When MnP-type nickel monosilicide (Pnma, No. 62) is calculated with r²SCAN, the near-Fermi-level density of states (DOS, window half-width ≈ 0.4 eV) is 0.268 states/eV per atom.
When a neutral Si vacancy defect in Sr2Ni2SiGe (Pmm2, No. 25) (24-atom host supercell) is calculated with r²SCAN, the near-Fermi-level density of states (DOS, window half-width ≈ 0.4 eV) is 0.716 states/eV per atom.
We ran GFN1-xTB (tight binding) on GeSi4C4Sn (P3m1, No. 156) and found that its near-Fermi-level density of states (DOS, window half-width ≈ 0.4 eV) is 0.149 states/eV per atom.
We ran PBEsol on an Al-for-Ge substitution (next to 4 Ge) in ordered Ge0.75Sn0.25 (P-4m2, No. 115) (16.7% Al doping) and found that its near-Fermi-level density of states (DOS, window half-width ≈ 0.4 eV) is 0.341 states/eV per atom.
When a neutral W antisite on the Mo site (site 2 of 2) in ordered W0.2Mo0.8C (Amm2, No. 38) (30-atom host supercell) is calculated with r²SCAN, the near-Fermi-level density of states (DOS, window half-width ≈ 0.4 eV) is 0.185 states/eV per atom.
We ran PBEsol on a Ni-for-Co substitution in LaCoCuSi2 (lanthanum cobalt copper silicide) (I-4m2, No. 119) (sublattice concentration 1/5) and found that its near-Fermi-level density of states (DOS, window half-width ≈ 0.4 eV) is 0.669 states/eV per atom, its spin polarization ratio near the Fermi energy is -18.15 %, its net spin magnetization integrated over the cell is 2.769 μB and its largest on-site spin moment is 0.589 μB.
We ran LDA on a Sb-for-Se substitution (site 2 of 3) in MnFe5Se6 (manganese iron selenide) (P-3m1, No. 164) (sublattice concentration 1/18) and found that its near-Fermi-level density of states (DOS, window half-width ≈ 0.4 eV) is 1.061 states/eV per atom, its spin polarization ratio near the Fermi energy is -19.21 % and its largest on-site spin moment is 2.877 μB.
We ran rSCAN on Y2Ti2GeSi (P4mm, No. 99) and found that its near-Fermi-level density of states (DOS, window half-width ≈ 0.4 eV) is 0.915 states/eV per atom.
When a Cl-for-Se substitution (site 1 of 4) in MoSeTe (Pm, No. 6) (sublattice concentration 1/8) is calculated with LDA, the near-Fermi-level density of states (DOS, window half-width ≈ 0.4 eV) is 0.335 states/eV per atom.
When a Ga-for-Si substitution (next to 3 Co, 1 Ni and 1 Si) in HfCoNiSi2 (hafnium cobalt nickel silicide) (C2/m, No. 12) (sublattice concentration 1/12) is calculated with r2SCAN+SOC, the near-Fermi-level density of states (DOS, window half-width ≈ 0.4 eV) is 0.592 states/eV per atom.
We ran optB88-vdW on a Bi-for-Se substitution (site 1 of 3) in Hf4S2Se3Te3 (P3m1, No. 156) (sublattice concentration 1/9) and found that its near-Fermi-level density of states (DOS, window half-width ≈ 0.4 eV) is 0.276 states/eV per atom.
When a Ga-for-Al substitution (9-fold site) in D011 nickel trialuminide (4.17% Ga doping) is calculated with PBE, the near-Fermi-level density of states (DOS, window half-width ≈ 0.4 eV) is 0.294 states/eV per atom.
We ran PBE on RuAl (R-3m) and found that its near-Fermi-level density of states (DOS, window half-width ≈ 0.4 eV) is 0.733 states/eV per atom.
We ran WC on a Na-for-Hf substitution in HfTiN (hafnium titanium nitride) (Cmmm, No. 65) (sublattice concentration 1/8) and found that its near-Fermi-level density of states (DOS, window half-width ≈ 0.4 eV) is 0.517 states/eV per atom.
When Na9CdAg17 (P-62m) is calculated with PBEsol, the near-Fermi-level density of states (DOS, window half-width ≈ 0.4 eV) is 0.266 states/eV per atom.
We ran revPBE on a neutral Ag vacancy (site 6 of 10) in Ag10Cu2Sn3Sb (Pm) (32-atom cell) and found that its near-Fermi-level density of states (DOS, window half-width ≈ 0.4 eV) is 0.283 states/eV per atom.
We ran r²SCAN on Bi substituting for Sb in La2Sb (I4/mmm) (1 in 10) and found that its near-Fermi-level density of states (DOS, window half-width ≈ 0.4 eV) is 1.095 states/eV per atom.
We ran PBE on As substituting for P in Mo4BCP2 (P-3m1) (1 in 8) and found that its near-Fermi-level density of states (DOS, window half-width ≈ 0.4 eV) is 0.653 states/eV per atom.
When WMoGe2Si2 (Amm2) is calculated with r2SCAN+SOC, the near-Fermi-level density of states (DOS, window half-width ≈ 0.4 eV) is 0.147 states/eV per atom.
When Fe2Co3Ni3 intermetallic (Fmmm, No. 69) is calculated with r²SCAN, the near-Fermi-level density of states (DOS, window half-width ≈ 0.4 eV) is 0.653 states/eV per atom, the spin polarization ratio near the Fermi energy is -63.09 % and the largest on-site spin moment is 2.980 μB.
When a neutral W vacancy defect (site 2 of 2) in Ta3W4 intermetallic (R3, No. 146) (35-atom host supercell) is calculated with optB88-vdW, the near-Fermi-level density of states (DOS, window half-width ≈ 0.4 eV) is 0.668 states/eV per atom.
We ran PBE on a neutral Nb vacancy defect in Nb2SC MAX phase (32-atom host supercell) and found that its near-Fermi-level density of states (DOS, window half-width ≈ 0.4 eV) is 0.382 states/eV per atom.
When a Br-for-S substitution (site 2 of 4) in Mo3ReS4Se4 (Pm, No. 6) (12.5% Br doping) is calculated with LDA, the near-Fermi-level density of states (DOS, window half-width ≈ 0.4 eV) is 0.195 states/eV per atom.
We ran LAK on an In-for-Si substitution in ordered Sn0.25Si0.25Ge0.5 (R3m, No. 160) (sublattice concentration 1/7) (remark: doubtful) and found that its near-Fermi-level density of states (DOS, window half-width ≈ 0.4 eV) is 0.130 states/eV per atom.
When a Te-for-Br substitution in a sheet of Ca2CuO2Br2 (sublattice concentration 1/8) is calculated with PW91 (remark: doubtful), the near-Fermi-level density of states (DOS, window half-width ≈ 0.4 eV) is 0.242 states/eV per atom.
When TiHfCN (I-4m2, No. 119) is calculated with AM05, the near-Fermi-level density of states (DOS, window half-width ≈ 0.4 eV) is 0.281 states/eV per atom.
When a neutral Sn vacancy defect (site 2 of 2) in AgCu5Sn2 intermetallic (Pmm2, No. 25) (32-atom host supercell) is calculated with PBEsol, the near-Fermi-level density of states (DOS, window half-width ≈ 0.4 eV) is 0.295 states/eV per atom.
When Zr substituting for Nb in Hf3Nb2Al3 (P63/mcm) (1 in 8) is calculated with PBEsol, the near-Fermi-level density of states (DOS, window half-width ≈ 0.4 eV) is 0.754 states/eV per atom.
We ran PBEsol on a Ni-for-Co substitution (site 3 of 3) in FeCo5 intermetallic (P-6m2, No. 187) (5% Ni doping) and found that its near-Fermi-level density of states (DOS, window half-width ≈ 0.4 eV) is 1.154 states/eV per atom, its spin polarization ratio near the Fermi energy is -29.24 %, its net spin magnetization integrated over the cell is 39.11 μB and its largest on-site spin moment is 2.170 μB.
We ran PBEsol on BaNaP6 (barium sodium phosphide) (Cm, No. 8) and found that its near-Fermi-level density of states (DOS, window half-width ≈ 0.4 eV) is 0.207 states/eV per atom.
We ran PBEsol on a Ga-for-Ti substitution (site 2 of 2) in HfTi2VO8 (hafnium titanium vanadium oxide) (Cmm2, No. 35) (sublattice concentration 1/4) and found that its near-Fermi-level density of states (DOS, window half-width ≈ 0.4 eV) is 0.218 states/eV per atom, its spin polarization ratio near the Fermi energy is 48.93 %, its net spin magnetization integrated over the cell is 1 μB and its largest on-site spin moment is 0.696 μB.
We ran PBE on a Zn-for-Si substitution (next to 4 Co) in Co2NiSi6 (cobalt nickel silicide) (P-3m1, No. 164) (sublattice concentration 1/24) and found that its near-Fermi-level density of states (DOS, window half-width ≈ 0.4 eV) is 0.293 states/eV per atom.